{"formula": "In0.625Al0.375P/Ge0.9375Sn0.0625 on Ge(110)", "xc": "HSE06+SOC", "remark": "this method failed a lab check: barrier for electrons", "CBO (Ge0.9375Sn0.0625 − In0.625Al0.375P) [eV]": -0.294}
{"formula": "crystalline Zr3MoN4/amorphous ZrO2 gate stack, interfacial oxygen 2 nm⁻²", "xc": "DFT-r2SCAN", "remark": "a learned potential made the glass", "Φm of the separated electrode [eV]": 4.794, "unrelaxed work of separation [J/m2]": 4.520}
{"formula": "Pm(0001)/HfSi(110)", "xc": "r2SCAN+rVV10", "ideal work of separation (W_sep) [J/m2]": 2.59, "shortest nearest-neighbor distance across the interface [Å]": 2.84, "contact potential Vc [eV]": -0.40}
{"formula": "C2/c LuNbO4(010) on Pnna GeAsSe(001)", "xc": "r2SCAN+rVV10 with HSE06 band edges", "VBO (LuNbO4 − GeAsSe) [eV]": -2.04, "CBO (LuNbO4 − GeAsSe) [eV]": 0.89}
{"formula": "Al(001)/Al2O3(11−20) (corundum structure) interface", "xc": "r2SCAN+rVV10", "equilibrium interfacial distance d0 [Å]": 1.67}
{"formula": "PtS(100) deposited on Ge4As2Te7(0001)", "xc": "r2SCAN+rVV10 with HSE06 band edges", "VBO (PtS − Ge4As2Te7) [eV]": -0.29}
{"formula": "CuZn(110)/TiSi-ended Ti5Si3(10−11) (Mn5Si3 type) interface", "xc": "r2SCAN+rVV10", "separation work [J/m2]": 3.13, "work of adhesion Wad (at most 2γ_metal) [J/m2]": 3.13, "Young–Dupré contact angle [degrees]": 20, "equilibrium interfacial distance d0 [Å]": 1.13}
{"formula": "I-42d ZnSnP2(100) on P-4m2 Ga2AsP(001) [zincblende (100)], fit 4", "xc": "r2SCAN+rVV10 with HSE06 band edges", "remark": "not checked against measurements", "VBO (ZnSnP2 − Ga2AsP) [eV]": -0.19, "CBO (ZnSnP2 − Ga2AsP) [eV]": -0.23}